Simulation summary

- O interstitial at the a-SiO2/a-InGaZnO4 interface, structural model 2, in amorphous SiO2, 1.1 Å away from interface 2, relaxed coordination 1 × In + 1 × O in charge state +1 and 3 × In in charge state -2: HISS (remark: one site in one model; a metastable level in HSE06; includes a wider rearrangement of the stack; the defect moves or rebonds away from this site; not converged with the cell's size; the same calculation in HSE06 missed its lab check) transition level above valence band of amorphous InGaZnO4 (-1/-2) 1.51 eV
- N_O-H complex near the a-Al2O3/a-InGaZnO4 interface, 2.7 Å from interface 2 on the amorphous InGaZnO4 side: r²SCAN (remark: one site in one model; a metastable level in HSE06; the glass itself may hold the carrier; the passivant doesn't stay bonded at the defect; a nearby site is lower; a lower state of another sort isn't counted; includes a wider rearrangement of the stack; an unsure charge correction; the same calculation in HSE06 missed its lab check) transition level above valence band of amorphous InGaZnO4 (+6/+5) 0.91 eV, transition level above valence band of amorphous InGaZnO4 (+5/+4) 0.76 eV